r2SCAN+rVV10 predicts that zinc-blende Ge0.5Si0.5 [F-43m, #216] has a lattice thermal conductivity along the a axis at 300 K from the Boltzmann transport equation with r2SCAN of 135.95 W m-1 K-1, a b-axis κl at T = 300 K obtained by solving the BTE with the r²SCAN functional of 135.95 W m-1 K-1, a c-axis lattice thermal conductivity at 300 K from the Boltzmann transport equation with r2SCAN of 135.95 W m-1 K-1, a phonon mean free path at 50% cumulative lattice thermal conductivity at 300 K (BTE, r2SCAN) of 840.3 nm, an isotropic average of the lattice thermal conductivity tensor at 300 K without isotopic disorder (phonon Boltzmann equation, r2SCAN meta-GGA) of 202.83 W m-1 K-1 and a relative weight of four-phonon processes in the scattering of heat-conducting phonons at 300 K (r2SCAN Boltzmann transport) of 12.5 %.

DFT (r2SCAN) gives chalcopyrite MgSiP2 [I-42d, #122] a lattice thermal conductivity along the a axis at 300 K from the Boltzmann transport equation with r2SCAN of 26.69 W m-1 K-1, a b-axis κl at T = 300 K obtained by solving the BTE with the r²SCAN functional of 26.69 W m-1 K-1, a c-axis lattice thermal conductivity at 300 K from the Boltzmann transport equation with r2SCAN of 26.11 W m-1 K-1, a phonon mean free path at 50% cumulative lattice thermal conductivity at 300 K (BTE, r2SCAN) of 203.1 nm, an isotropic average of the lattice thermal conductivity tensor at 300 K without isotopic disorder (phonon Boltzmann equation, r2SCAN meta-GGA) of 27.11 W m-1 K-1 and a relative weight of four-phonon processes in the scattering of heat-conducting phonons at 300 K (r2SCAN Boltzmann transport) of 6.0 %.

DFT (r2SCAN) gives Hf2N2Se [P-3m1, #164] a lattice thermal conductivity along the a axis at 300 K from the Boltzmann transport equation with r2SCAN of 18.90 W m-1 K-1, a b-axis κl at T = 300 K obtained by solving the BTE with the r²SCAN functional of 18.90 W m-1 K-1, a c-axis lattice thermal conductivity at 300 K from the Boltzmann transport equation with r2SCAN of 7.74 W m-1 K-1, a phonon mean free path at 50% cumulative lattice thermal conductivity at 300 K (BTE, r2SCAN) of 34.7 nm, an isotropic average of the lattice thermal conductivity tensor at 300 K without isotopic disorder (phonon Boltzmann equation, r2SCAN meta-GGA) of 16.56 W m-1 K-1 and a relative weight of four-phonon processes in the scattering of heat-conducting phonons at 300 K (r2SCAN Boltzmann transport) of 10.8 %.

r2SCAN+rVV10 predicts that Zn4SeS3 [R3m] has a lattice thermal conductivity along the a axis at 300 K from the Boltzmann transport equation with r2SCAN of 19.81 W m-1 K-1, a b-axis κl at T = 300 K obtained by solving the BTE with the r²SCAN functional of 19.81 W m-1 K-1, a c-axis lattice thermal conductivity at 300 K from the Boltzmann transport equation with r2SCAN of 17.73 W m-1 K-1, a phonon mean free path at 50% cumulative lattice thermal conductivity at 300 K (BTE, r2SCAN) of 249.7 nm, an isotropic average of the lattice thermal conductivity tensor at 300 K without isotopic disorder (phonon Boltzmann equation, r2SCAN meta-GGA) of 20.15 W m-1 K-1 and a relative weight of four-phonon processes in the scattering of heat-conducting phonons at 300 K (r2SCAN Boltzmann transport) of 17.0 %.